Within MACE-MPA-0 (machine-learned potential), CuAl$_2$B$_6$ in C2/m is found to have a G$_H$ of 49.77 GPa and an aggregate Young's modulus Y (VRH) of 137.2 GPa. CaWO3 in Pm-3m was studied in PET-OMAD-S (machine-learned potential), where its G$_H$ equals 39.18 GPa, its aggregate Young's modulus Y (VRH) equals 110.6 GPa, its c$_{11}$ equals 393.3 GPa, its c$_{12}$ equals 114.8 GPa, its c$_{44}$ equals 10.36 GPa and its isotropic Poisson ratio (VRH) equals 0.411. Within DFT-PBE, B1 YN is found to have a G$_H$ of 120.9 GPa, an aggregate Young's modulus Y (VRH) of 289.5 GPa, a c$_{11}$ of 314.5 GPa, a c$_{12}$ of 81.61 GPa and a c$_{44}$ of 124.0 GPa. Within MACE-MPA-0 (machine-learned potential), PtNi3Ge4 in R3 is found to have a G$_H$ of 18.60 GPa, an aggregate Young's modulus Y (VRH) of 53.15 GPa, a c$_{11}$ of 150.3 GPa, a c$_{12}$ of 115.6 GPa, a c$_{13}$ of 108.7 GPa and a c$_{33}$ of 154.3 GPa. zinc-blende AlP in F$\bar{4}$3m was studied in PET-OMat-S (machine-learned potential), where its G$_H$ equals 47.73 GPa, its aggregate Young's modulus Y (VRH) equals 119.9 GPa, its c$_{11}$ equals 125.8 GPa, its c$_{12}$ equals 60.12 GPa, its c$_{44}$ equals 61.32 GPa and its isotropic Poisson ratio (VRH) equals 0.256. Al$_4$P$_2$AsSb in Cm was studied in GFN1-xTB (tight binding), where its G$_H$ equals 19.96 GPa, its aggregate Young's modulus Y (VRH) equals 54.31 GPa, its isotropic Poisson ratio (VRH) equals 0.361, its Vickers hardness H$_V$ from an empirical formula equals 3.013 GPa, its speed of sound (longitudinal, polycrystalline) equals 5.164 km/s and its S-wave velocity of the polycrystalline material equals 2.410 km/s. La3Sc2N5 in C2/m was studied in MACE-MPA-0+D3(BJ) (machine-learned potential), where its G$_H$ equals 78.33 GPa and its aggregate Young's modulus Y (VRH) equals 195.9 GPa. Mo$_5$CrN$_6$ in C2/m was studied in SevenNet-0 (machine-learned potential), where its G$_H$ equals 118.7 GPa and its aggregate Young's modulus Y (VRH) equals 317.7 GPa. quartz (SiO$_2$) in P3$_2$21 was studied in BKS (force field), where its G$_H$ equals 41.34 GPa, its aggregate Young's modulus Y (VRH) equals 92.68 GPa and its relative total energy (P41212 phase taken as zero) equals -56.81 meV/atom. When it is measured, the shear modulus is 45.6 GPa (quartz, isotropic polycrystalline average) and the Young's modulus is 76 GPa (quartz, single crystal, whisker, along whisker axis). Within DFT-PBEsol, R8 Si in R-3 (remark: doubtful) is found to have a G$_H$ of 64.61 GPa, an aggregate Young's modulus Y (VRH) of 155.1 GPa, an isotropic Poisson ratio (VRH) of 0.200, a Vickers hardness H$_V$ from an empirical formula of 9.756 GPa, a speed of sound (longitudinal, polycrystalline) of 8.098 km/s and a S-wave velocity of the polycrystalline material of 4.957 km/s. When Si (Fd-3m) is measured, the shear modulus is 65 GPa (single crystal, approximate), the Young's modulus is 163 GPa, the microindentation hardness is 1150 kgf/mm² and the transverse speed of sound is 5.4 km/s. When Si (diamond structure, Fd-3m) is measured, the longitudinal speed of sound is 8433 m/s. When Si (phase not stated) is measured, the Poisson's ratio is 0.22 (single crystal, listed for {111} silicon). ScSi3 in Pm-3m was studied in DFT (LDA), where its G$_H$ equals 52.04 GPa, its aggregate Young's modulus Y (VRH) equals 133.9 GPa, its c$_{11}$ equals 150.9 GPa, its c$_{12}$ equals 81.13 GPa, its c$_{44}$ equals 68.05 GPa and its isotropic Poisson ratio (VRH) equals 0.286. Ba2RuTaO6 in P4/mmm was studied in MACE-MPA-0 (machine-learned potential), where its G$_H$ equals 71.40 GPa, its aggregate Young's modulus Y (VRH) equals 185.8 GPa, its c$_{11}$ equals 269.4 GPa, its c$_{12}$ equals 107.8 GPa, its c$_{13}$ equals 116.0 GPa and its c$_{33}$ equals 198.7 GPa. WTiGe$_2$Si$_2$ in P4mm was studied in MACE-MPA-0 (machine-learned potential), where its G$_H$ equals 99.18 GPa, its aggregate Young's modulus Y (VRH) equals 240.6 GPa, its c$_{11}$ equals 230.2 GPa, its c$_{12}$ equals 104.3 GPa, its c$_{13}$ equals 69.50 GPa and its c$_{33}$ equals 313.0 GPa. Within PET-MAD-S 1.6 (machine-learned potential), Cd$_2$Zn$_3$SeTe$_4$ in Imm2 is found to have a G$_H$ of 19.80 GPa and an aggregate Young's modulus Y (VRH) of 51.77 GPa. In$_2$GaPSb$_2$ in P3m1 (cell parameters taken from In$_2$GaAsSb$_2$) was studied in PET-OMat-S (machine-learned potential), where its G$_H$ equals 22.35 GPa, its aggregate Young's modulus Y (VRH) equals 55.51 GPa, its c$_{11}$ equals 67.85 GPa, its c$_{12}$ equals 20.70 GPa, its c$_{13}$ equals 16.55 GPa and its c$_{33}$ equals 79.74 GPa. Within PET-OMat-S (machine-learned potential), In2GaSb2As in P3m1 is found to have a G$_H$ of 19.93 GPa, an aggregate Young's modulus Y (VRH) of 51.28 GPa, a c$_{11}$ of 65.30 GPa, a c$_{12}$ of 29.29 GPa, a c$_{13}$ of 21.71 GPa and a c$_{33}$ of 85.08 GPa.